Within revPBE, GaAlInScN₄ in Pm (remark: doubtful: it includes the strain energy of another functional's geometry) is found to have an energy relative to the composition-weighted average of ScInGa₂N₄ and ScInAl₂N₄ in their Pm forms of -0.949 meV/atom.